First-principles data

With r²SCAN+U, we obtain for a neutral oxygen vacancy in monoclinic Ca$_{2}$TiWO$_{6}$ (P2$_{1}$/c) (under oxygen-rich conditions) a formation energy of 5.83 eV.